Computed values

When GeSbF5 (space group #1) is calculated with DFT-r2SCAN, the Kurtz–Perry effective second-harmonic generation coefficient d_KP is 1.15 pm/V, the largest nonlinear optical coefficient d with fundamental and second harmonic polarised in the same direction is 1.93 pm/V and the Miller's ratio is 0.193 pm/V.